Calculated properties

CaIrO3 (space group Cmcm) / PBEsol (remark: doubtful) / spin polarization P close to the Fermi level: -7.94 % / maximum spin magnetic moment on a single atom: 0.267 μB
WMo$_3$Co$_4$ (space group P-6m2) / PBE / spin polarization P close to the Fermi level: -11.93 %
TaIrO$_4$ (space group Pmn2$_1$), substitutional vanadium impurity at the Ta site, 1/4 substitution / PBEsol / spin polarization P close to the Fermi level: 20.65 %
CoCu$_3$ (space group P4/mmm), (110) face, slab thickness = 5.2 Å / PBEsol / spin polarization P close to the Fermi level: -54.24 % / maximum spin magnetic moment on a single atom: 1.755 μB
HfCo$_2$ (space group Fd-3m), neutral Co-on-Hf antisite defect (CoHf), 24 atoms/cell / PBEsol / spin polarization P close to the Fermi level: -31.34 % / maximum spin magnetic moment on a single atom: 0.973 μB
KFeSe2 (space group C2/c), (001) surface, 10.4 Å film / PBE (remark: not the ground state) / spin polarization P close to the Fermi level: -17.98 % / maximum spin magnetic moment on a single atom: 2.321 μB
CoCu (space group P-6m2), (11-20) face, slab thickness = 7.4 Å / PBEsol (remark: doubtful) / spin polarization P close to the Fermi level: -74.25 %
CoNi2Cu2 (space group I4/mmm), (110) surface, 5.2 Å film / PBEsol / spin polarization P close to the Fermi level: -76.91 % / maximum spin magnetic moment on a single atom: 1.788 μB
Cu$_4$Zn (space group P-6m2), substitutional Fe impurity at the Cu site (FeCu) (site 4 of 5), 12.5% Fe doping / rSCAN / spin polarization P close to the Fermi level: -22.94 %
Ruddlesden–Popper Sr$_3$V$_2$O$_7$, substitutional N impurity at the O site ($\mathrm{N_{O}}$) (site 3 of 3), 14.3% N doping / r2SCAN / spin polarization P close to the Fermi level: 69.27 % / cell spin magnetic moment: 0.942 μB / maximum spin magnetic moment on a single atom: 0.570 μB
HfTiC$_2$ (space group P4/mmm), substitutional Mn impurity at the Ti site (MnTi), 25% Mn doping / PBEsol / spin polarization P close to the Fermi level: -1.60 % / cell spin magnetic moment: 2.563 μB / maximum spin magnetic moment on a single atom: 2.374 μB
HfFeGe (space group P-62m) / PBEsol (remark: doubtful) / spin polarization P close to the Fermi level: -7.73 % / maximum spin magnetic moment on a single atom: 0.273 μB
awaruite (Ni$_3$Fe), (111) face, slab thickness = 6.0 Å / PBEsol (remark: doubtful) / spin polarization P close to the Fermi level: -54.42 %
Ge$_4$Si$_3$C (space group P3m1), substitutional Mn impurity at the Si site (MnSi) (site 1 of 3), 16.7% Mn doping / PBEsol / spin polarization P close to the Fermi level: -12.03 %
half-Heusler MnCoSb (space group F-43m), Ag substituting for Co, 1 in 8 / PBEsol (remark: doubtful: the average over energy may be far from the value at the Fermi level itself, and can even change the other way) / spin polarization P close to the Fermi level: 61.24 %
FeCo$_6$ (space group R-3) / PBEsol / spin polarization P close to the Fermi level: -49.70 % / maximum spin magnetic moment on a single atom: 2.475 μB